Computed values

Q: What does DFT (PBE) give for Rb4Li2Gd3H11 [I4mm]?
A: The net magnetic moment μ is 0.00 μB per atom.

Task: estimate the r2SCAN+U result for BaVF4 (barium vanadium fluoride) [Cmc2_1].
Answer: net magnetic moment μ 0.00 μB per atom

Task: estimate the r2SCAN+rVV10 result for Y6NiI10 (yttrium nickel iodide) [P-1].
Answer: net magnetic moment μ 0.00 μB per atom

Task: estimate the r2SCAN meta-GGA result for KZnGaAs2 (potassium zinc gallium arsenide) [P3m1].
Answer: net magnetic moment μ 0.00 μB per atom

Q: What does r2SCAN meta-GGA give for Ba2RhO4 (barium rhodium oxide) [I4/mmm] (remark: the magnetic order is undecided)?
A: The net magnetic moment μ is 0.16 μB per atom.

Q: What does DFT (PBE) give for La2O2Te [I4/mmm]?
A: The net magnetic moment μ is 0.00 μB per atom.

Task: estimate the r2SCAN meta-GGA result for MnO(OH) [C2/m].
Answer: net magnetic moment μ 0.00 μB per atom

Task: estimate the r2SCAN meta-GGA result for eta-Mo6Ni6C.
Answer: net magnetic moment μ 0.00 μB per atom

Task: estimate the r2SCAN meta-GGA result for Ba2ZrReO6 (barium zirconium rhenium oxide) [I4/mcm].
Answer: net magnetic moment μ 0.00 μB per atom

Q: What does r2SCAN meta-GGA give for RbLiF2 (rubidium lithium fluoride) [C2/c]?
A: The net magnetic moment μ is 0.00 μB per atom.

Q: What does HSE06 hybrid DFT give for RaLu2O4 (radium lutetium oxide) [Cmcm]?
A: The net magnetic moment μ is 0.00 μB per atom.

Q: What does r2SCAN meta-GGA give for Ba2InGaO5 (barium indium gallium oxide) [Imma]?
A: The net magnetic moment μ is 0.00 μB per atom.

Task: estimate the r2SCAN meta-GGA result for SrEuTi2O6 (strontium europium titanium oxide) [Cmmm] (remark: the magnetic order is undecided).
Answer: net magnetic moment μ 0.70 μB per atom

Q: What does r2SCAN+rVV10 give for LiEuF3 [R-3c]?
A: The net magnetic moment μ is 1.40 μB per atom.

Q: What does DFT (PBE) give for ReC (rhenium carbide) [Pmma]?
A: The net magnetic moment μ is 0.00 μB per atom.

Q: What does r2SCAN meta-GGA give for Rb3TmO3 (rubidium thulium oxide) [C2/m] (remark: 4f moments left out)?
A: The net magnetic moment μ is 0.00 μB per atom.

Q: What does r2SCAN+rVV10 give for BiMnO3 (bismuth manganese oxide) [P4mm]?
A: The net magnetic moment μ is 0.80 μB per atom.
Measurements on BiMnO3 (phase not stated) find a saturation moment per atom of 0.72 μB (bulk, low temperature, per perovskite unit cell).

Task: estimate the DFT (PBEsol) result for IrOsO4 (iridium osmium oxide) [I4_1md].
Answer: net magnetic moment μ 0.00 μB per atom

Task: estimate the r2SCAN meta-GGA result for KB2F7 [P2_1/c].
Answer: net magnetic moment μ 0.00 μB per atom

Q: What does r2SCAN meta-GGA give for LuOsIrB2 [Fdd2]?
A: The net magnetic moment μ is 0.00 μB per atom.

Q: What does r2SCAN+rVV10 give for Ta8HgSe (tantalum mercury selenide) [P4mm]?
A: The net magnetic moment μ is 0.00 μB per atom.

Q: What does r2SCAN meta-GGA give for La4Ni2O9 (lanthanum nickel oxide) [C222]?
A: The net magnetic moment μ is 0.00 μB per atom.

Task: estimate the DFT (PBE) result for GdY2AuO4 (gadolinium yttrium gold oxide) [P4/mmm].
Answer: net magnetic moment μ 0.87 μB per atom

Q: What does r2SCAN meta-GGA give for NaNb3O6 (sodium niobium oxide) [Immm]?
A: The net magnetic moment μ is 0.00 μB per atom.